Calculated properties

[rev-vdW-DF2] reaction Si2H6* → 2 SiH3* on Co/Si-terminated CoSi(100) precovered with 1.9 (EtCp) per nm², surface cell area 1.56 nm² (remark: the barrier may be too high, as the path starts above the reactants' lowest state; a lower path, on which other bonds change too, may exist): Si-Si distance in the transition state (breaking bond) = 3.33 Å, magnitude of the transition state's imaginary frequency (rigid slab) = 202 cm-1, net Bader charge on the adsorbate in the transition state = 0.03 e, zero-point correction to the forward barrier = 0.01 eV